a-HfO₂ with a surface OH coverage of 6.7 per nm², reaction O-[C4H12NSi]* + Hf(MeCp)2Me2 → O-Hf(MeCp)2Me* + [C4H12NSi]Me (Hf(MeCp)2Me2 = dimethylbis(methylcyclopentadienyl)hafnium) at a full inhibitor layer of bis(dimethylamino)dimethylsilane (bound by SiMe2(NMe2)2 + H* → SiC4H12N* + C2H7N; 1.7 per nm²), 10 Pa gas pressure, 1.19 nm² cell / transition-state theory on r2SCAN+rVV10 (remark: not checked against measurements; crowded by its periodic images; from a constrained structure, not a true saddle; one patch of a glass that a learned potential made; other bonds change too; the final products' energy is unknown; with estimated vibrations) / log10 of the net rate per site in s⁻¹ at 150 °C, ignoring competing reactions: -39.8 / log10 of the net rate per site in s⁻¹ at 250 °C, ignoring competing reactions: -32.8 / log10 of the net rate per site in s⁻¹ at 350 °C, ignoring competing reactions: -28.0